HgS [Pnma] was studied in r2SCAN+D4, where its modulus of rigidity equals 11 GPa and its Young's modulus of elasticity equals 28 GPa.
Within r2SCAN, BeCaAsP [P21/m, no. 11] is found to have a V/N of 18.5 Å3/atom.
wurtzite AlAs [P63mc, no. 186] (temperature: 300, bands: hse06, carriers: holes, doping: 19) was studied in AMSET (r2SCAN's bands fitted to HSE06's, with spin-orbit coupling), where its AMSET-predicted Seebeck coefficient α at nh = 10¹⁹ cm⁻³ and T = 300 K equals 261 μV K⁻¹, its AMSET power factor S²σ at optimal hole doping at 300 K equals 19.2 μW/(cm K²), its (S²σ)_max for hole doping along the highest-PF axis (AMSET, T = 300 K) equals 19.7 μW/(cm K²), its best-to-worst-axis S²σ ratio at 300 K from AMSET, at the hole concentration that maximises the best-axis S²σ equals 1.1 and its dimensionless figure of merit at 300 K, optimized over hole concentration, for an assumed phonon thermal conductivity equals 0.33.
Within r2SCAN, HfY2N3 [C2/m, no. 12] is found to have a polarised reflectance contrast ΔR at 633 nm of 14 points, an imaginary part of the interband dielectric function averaged over 800–2500 nm of 2.5, an average C_abs/V of a small sphere in water (λ = 700–1350 nm) of 29.6 μm² per μm³ and an average C_abs/V of a small sphere in water (λ = 400–700 nm) of 16.2 μm² per μm³.
Within r2SCAN, WTi3O [P4/mmm, no. 123] is found to have a formation energy from the elements of -1.15 eV atom⁻¹.
the Ga8Sr4Ge15 (02-21) surface [R3, no. 146] was studied in r2SCAN+rVV10 (remark: may be polar), where its surface energy γ equals 0.99 J m-2.
Within r2SCAN, HfRaO3 [Pm-3m, no. 221] is found to have a B0 of 168 GPa.
Within r2SCAN+rVV10, Pb4SrSe5 [R-3m, no. 166] is found to have a modulus of rigidity of 30 GPa and a Young's modulus of elasticity of 75 GPa.